Simulation summary

MACE-MPA-0 (machine-learned potential) run on CdI2-type Se2Sn (remark: doubtful: it includes the strain energy of another functional's geometry) finished: enthalpy of formation = -0.3 eV atom⁻¹ [experimental value: formation enthalpy -124.7 kJ/mol (298 K)]